Computed values

Within DFT (r2SCAN), a neutral Sc-on-Y antisite in YScTe [P4/nmm] (24-atom cell) is found to have a D(E) averaged from about 0.4 eV below to about 0.4 eV above E_F of 0.811 states/eV per atom. A neutral missing indium atom (v_In) (site 1 of 2) in tetragonal intermetallic MnPt12In3 [P4/mmm] (32-atom cell) was studied in DFT (r2SCAN), where its D(E) averaged from about 0.4 eV below to about 0.4 eV above E_F equals 0.732 states/eV per atom, its spin polarization around the Fermi energy equals 6.93 %, its cell spin magnetic moment equals 8.68 μB and its maximum site-projected spin moment equals 4.016 μB. Within DFT (r2SCAN), cubic Sr2FeNbO6 (strontium iron niobate) [Fm-3m] is found to have a D(E) averaged from about 0.4 eV below to about 0.4 eV above E_F of 0.015 states/eV per atom and a maximum site-projected spin moment of 4.130 μB. monoclinic Pt3 S1 Se3 Te2 [Cm] was studied in r2SCAN+D3(BJ)-ATM, where its D(E) averaged from about 0.4 eV below to about 0.4 eV above E_F equals 0.217 states/eV per atom. A neutral missing cobalt atom (v_Co) (site 2 of 3) in hexagonal intermetallic Co7Pd [P-6m2] (24-atom cell) was studied in hybrid DFT (HSE06), where its D(E) averaged from about 0.4 eV below to about 0.4 eV above E_F equals 0.289 states/eV per atom, its spin polarization around the Fermi energy equals -36.77 %, its cell spin magnetic moment equals 40.34 μB and its maximum site-projected spin moment equals 2.179 μB. Within r2SCAN+rVV10, trigonal RhNi3Se8 (rhodium nickel selenide) [P-3m1] is found to have a D(E) averaged from about 0.4 eV below to about 0.4 eV above E_F of 0.361 states/eV per atom. orthorhombic intermetallic Pt5Pd2Zn [Pbam] was studied in DFT (r2SCAN), where its D(E) averaged from about 0.4 eV below to about 0.4 eV above E_F equals 1.037 states/eV per atom. monoclinic intermetallic Y3Pt2Ni [P21/m] was studied in r2SCAN-L, where its D(E) averaged from about 0.4 eV below to about 0.4 eV above E_F equals 0.652 states/eV per atom. Within DFT (r2SCAN), arsenic incorporated on the iridium sublattice (As_Ir) in A15 Nb3Ir (1 in 8) is found to have a D(E) averaged from about 0.4 eV below to about 0.4 eV above E_F of 0.696 states/eV per atom. Zr2Pt9Sn [P4/mmm] was studied in hybrid DFT (HSE06), where its D(E) averaged from about 0.4 eV below to about 0.4 eV above E_F equals 0.170 states/eV per atom. monoclinic intermetallic ZrIr [P21/m] was studied in hybrid DFT (HSE06), where its D(E) averaged from about 0.4 eV below to about 0.4 eV above E_F equals 0.317 states/eV per atom. Within r2SCAN+rVV10, copper incorporated on the germanium sublattice (Cu_Ge) in tetragonal Ba2Ga3Al4Ge (barium gallium aluminum germanide) [P-4m2] (1 in 4) is found to have a D(E) averaged from about 0.4 eV below to about 0.4 eV above E_F of 0.252 states/eV per atom.